Calculated properties

We ran HSE06 (partly with r2SCAN force constants) + T-matrix and Boltzmann transport on the O vacancy in beta-Ga$_2$O$_3$ (C2/m) (threefold-coordinated O site with two tetrahedral Ga neighbors, +2 charge state, free-carrier scattering neglected, defect concentration 1×10²⁰ cm⁻³) (remark: the same calculation in r2SCAN missed its lab check on dopants that give free carriers; the defect's scattering is probably a little low; a lower structure may have been missed; this charge state may not be the stable one) and found that its mean phonon-defect scattering rate (1.5 THz) is 4.7 ns⁻¹, its mean phonon-defect scattering rate (2 THz) is 63 ns⁻¹, its mean phonon-defect scattering rate (3 THz) is 65 ns⁻¹, its mean phonon-defect scattering rate (4 THz) is 120 ns⁻¹ and its mean phonon-defect scattering rate (6 THz) is 120 ns⁻¹.
We ran PBEsol (partly with r2SCAN force constants) + T-matrix and Boltzmann transport on O on C's site in 3C-SiC (F-43m) (charge +2, no free-carrier scattering, 1e20 defects/cm³) (remark: the same calculation in r2SCAN missed its lab check on dopants that give free carriers; the defect's scattering is probably a little low) and found that its mean phonon-defect scattering rate (2 THz) is 0.13 ns⁻¹, its mean phonon-defect scattering rate (3 THz) is 0.86 ns⁻¹, its mean phonon-defect scattering rate (4 THz) is 4.2 ns⁻¹, its mean phonon-defect scattering rate (6 THz) is 160 ns⁻¹, its mean phonon-defect scattering rate (8 THz) is 59 ns⁻¹ and its mean phonon-defect scattering rate (12 THz) is 63 ns⁻¹.
When rhenium at the aluminum position (Re$_\text{Al}$) in wurtzite AlN (P6$_3$mc) (defect density 1e20 cm-3, +2 charge state, 2 unpaired spins, electron-phonon scattering not included) is calculated with PBEsol (partly with r2SCAN force constants) + T-matrix and Boltzmann transport (remark: the same calculation in r2SCAN missed its lab check on dopants that give free carriers; the defect's scattering is probably a little low; leaves out scattering by the defect's spin or reorientation), the mean phonon-defect scattering rate (2 THz) is 100 ns⁻¹, the mean phonon-defect scattering rate (3 THz) is 200 ns⁻¹, the mean phonon-defect scattering rate (4 THz) is 260 ns⁻¹, the mean phonon-defect scattering rate (6 THz) is 81 ns⁻¹, the mean phonon-defect scattering rate (8 THz) is 110 ns⁻¹ and the mean phonon-defect scattering rate (12 THz) is 150 ns⁻¹.
We ran r2SCAN + T-matrix and Boltzmann transport on niobium at the gallium position (Nb$_\text{Ga}$) in zinc-blende GaAs (1×10^20 uncharged defects per cm³, each with 2 unpaired electrons) (remark: this method missed its lab check; leaves out scattering by the defect's spin or reorientation) and found that its mean phonon-defect scattering rate (0.5 THz) is 0.028 ns⁻¹, its mean phonon-defect scattering rate (1 THz) is 0.55 ns⁻¹, its mean phonon-defect scattering rate (1.5 THz) is 4.4 ns⁻¹, its mean phonon-defect scattering rate (2 THz) is 39 ns⁻¹, its mean phonon-defect scattering rate (3 THz) is 26 ns⁻¹ and its mean phonon-defect scattering rate (4 THz) is 2.8 ns⁻¹.